DFT results

HgSnSe in P3m1 by HSE06 + spin-orbit coupling -> thermopower S (undoped, T = 300 K) -16 μV K⁻¹, thermopower S (undoped, T = 600 K) -27 μV K⁻¹, thermopower S (undoped, T = 900 K) -34 μV K⁻¹
Cu2HgSeSnTe3 in Cm, no. 8 by HSE06 + spin-orbit coupling -> zero-doping Seebeck coefficient at 300 K in the third most conductive principal direction -170 μV K⁻¹, zero-doping Seebeck coefficient at 600 K in the third most conductive principal direction -130 μV K⁻¹, zero-doping Seebeck coefficient at 900 K in the third most conductive principal direction -105 μV K⁻¹
Ba2LaO8TaZn2 in P4/mmm, no. 123 by HSE06 + spin-orbit coupling -> thermopower S (undoped, T = 600 K) -308 μV K⁻¹, thermopower S (undoped, T = 900 K) -197 μV K⁻¹
SnTe4Zr in Cmc21, no. 36 by r2SCAN + spin-orbit coupling (remark: The undoped crystal's own electrons and holes change the coefficient by 10 μV/K or more up to 10¹⁹ per cm³ at 600 K and up to 10²⁰ at 900 K, and the second set's often at heavier doping and lower temperature too. Those values hang on the gap, and on giving electrons and holes the same relaxation time. r2SCAN usually makes a gap too narrow. HSE06 gives these bands a gap of 0.50 eV) -> intrinsic Seebeck coefficient along the c axis at 300 K 275 μV K⁻¹, intrinsic Seebeck coefficient along the c axis at 600 K 164 μV K⁻¹, intrinsic Seebeck coefficient along the c axis at 900 K 124 μV K⁻¹
Hg3MgTe4 in P-43m, no. 215 by r2SCAN + spin-orbit coupling (remark: The undoped crystal's own electrons and holes change the coefficient by 10 μV/K or more up to 10¹⁸ per cm³ at 300 K, up to 10¹⁹ at 600 K and up to 10¹⁹ at 900 K, and the second set's often at heavier doping and lower temperature too. Those values, of which some even have their sign reversed, hang on the gap, and on giving electrons and holes the same relaxation time. r2SCAN usually makes a gap too narrow. HSE06 gives these bands a gap of 0.48 eV) -> thermopower S (undoped, T = 300 K) -214 μV K⁻¹, thermopower S (undoped, T = 600 K) -122 μV K⁻¹, thermopower S (undoped, T = 900 K) -94 μV K⁻¹
AsBiSe3 in P21/m, no. 11 by r2SCAN + spin-orbit coupling (remark: The undoped crystal's own electrons and holes change the coefficient by 10 μV/K or more up to 10¹⁸ per cm³ at 300 K, up to 10¹⁹ at 600 K and up to 10²⁰ at 900 K, and the second set's often at heavier doping and lower temperature too. Those values hang on the gap, and on giving electrons and holes the same relaxation time. r2SCAN usually makes a gap too narrow. HSE06 gives these bands a gap of 0.30 eV) -> zero-doping Seebeck coefficient at 300 K in the third most conductive principal direction -24 μV K⁻¹, zero-doping Seebeck coefficient at 600 K in the third most conductive principal direction -87 μV K⁻¹, zero-doping Seebeck coefficient at 900 K in the third most conductive principal direction -45 μV K⁻¹
SrMg2BiSb in P3m1 by r2SCAN + spin-orbit coupling (remark: The undoped crystal's own electrons and holes change the coefficient by 10 μV/K or more up to 10¹⁸ per cm³ at 900 K, and the second set's often at heavier doping and lower temperature too. Those values hang on the gap, and on giving electrons and holes the same relaxation time. r2SCAN usually makes a gap too narrow. HSE06 gives these bands a gap of 0.86 eV) -> intrinsic Seebeck coefficient along the a axis at 600 K -189 μV K⁻¹, intrinsic Seebeck coefficient along the a axis at 900 K -181 μV K⁻¹, intrinsic Seebeck coefficient along the c axis at 600 K 390 μV K⁻¹, intrinsic Seebeck coefficient along the c axis at 900 K 291 μV K⁻¹
Cd2HgTe3 in Cc, no. 9 by r2SCAN + spin-orbit coupling (remark: The undoped crystal's own electrons and holes change the coefficient by 10 μV/K or more up to 10¹⁸ per cm³ at 600 K and up to 10¹⁹ at 900 K, and the second set's often at heavier doping and lower temperature too. Those values, of which some even have their sign reversed, hang on the gap, and on giving electrons and holes the same relaxation time. r2SCAN usually makes a gap too narrow. HSE06 gives these bands a gap of 0.72 eV) -> undoped thermopower at 300 K with ∇T along the direction of best electrical conduction -506 μV K⁻¹, undoped thermopower at 600 K with ∇T along the direction of best electrical conduction -247 μV K⁻¹, undoped thermopower at 900 K with ∇T along the direction of best electrical conduction -165 μV K⁻¹, thermopower S at 300 K (undoped, direction of second-highest electrical conductivity) -506 μV K⁻¹, thermopower S at 600 K (undoped, direction of second-highest electrical conductivity) -246 μV K⁻¹, thermopower S at 900 K (undoped, direction of second-highest electrical conductivity) -163 μV K⁻¹
AsCuNa2 in Cmcm, no. 63 by r2SCAN + spin-orbit coupling (remark: The undoped crystal's own electrons and holes change the coefficient by 10 μV/K or more up to 10¹⁹ per cm³ at 900 K, and the second set's often at heavier doping and lower temperature too. Those values hang on the gap, and on giving electrons and holes the same relaxation time. r2SCAN usually makes a gap too narrow. HSE06 gives these bands a gap of 1.27 eV) -> thermopower S (undoped, T = 600 K) -320 μV K⁻¹, thermopower S (undoped, T = 900 K) -254 μV K⁻¹
Ga2Se4Zn in P-42m, no. 111 by r2SCAN + spin-orbit coupling -> thermopower S (undoped, T = 900 K) -588 μV K⁻¹
C40 Si2W by r2SCAN + spin-orbit coupling (remark: The undoped crystal's own electrons and holes change the coefficient by 10 μV/K or more up to 10¹⁹ per cm³ at 300 K, up to 10²⁰ at 600 K and up to 10²⁰ at 900 K, and the second set's often at heavier doping and lower temperature too. Those values, of which some even have their sign reversed, hang on the gap, and on giving electrons and holes the same relaxation time. HSE06 gives these bands a gap of 0.41 eV) -> thermopower S (undoped, T = 300 K) -17 μV K⁻¹, thermopower S (undoped, T = 600 K) -11 μV K⁻¹, thermopower S (undoped, T = 900 K) 6 μV K⁻¹
Na2PtS2 in Cmc21, no. 36 by r2SCAN + spin-orbit coupling (remark: The undoped crystal's own electrons and holes change the coefficient by 10 μV/K or more up to 10¹⁸ per cm³ at 900 K, and the second set's often at heavier doping and lower temperature too. Those values hang on the gap, and on giving electrons and holes the same relaxation time. r2SCAN usually makes a gap too narrow. HSE06 gives these bands a gap of 2.26 eV) -> intrinsic Seebeck coefficient along the a axis at 900 K -417 μV K⁻¹, Seebeck tensor component Sbb at 900 K without doping -41 μV K⁻¹, intrinsic Seebeck coefficient along the c axis at 900 K -354 μV K⁻¹